{"compound": "Ru(0001)-p(2×2)-O (θ = 1/4, hcp sites)", "system": "surface Ru atom (bonded to H, O and 9 Ru, and to Si of the adsorbate; 1.0 Å below the adsorbate-free surface's top heavy atom; one of 2 alike) beside reacted SiH4 (split into SiH2 (on Ru) and 2 × H (on Ru)), areal coverage of 0.99 per square nanometer", "method": "r2SCAN ΔSCF on r2SCAN+rVV10 geometries", "remark": "its lab check passed, but had no case like this; other products may be lower", "EB(Ru 3d5/2) (EF = 0, calibrated to one experimental line) [eV]": 280.00, "ΔBE(Ru 3d5/2) vs. the substrate peak [eV]": 0.01, "Ru 3d5/2 CLS in the initial-state approximation, relative to the substrate peak [eV]": -0.01, "final-state (screening) contribution to the Ru 3d5/2 binding energy shift from the substrate line [eV]": 0.02}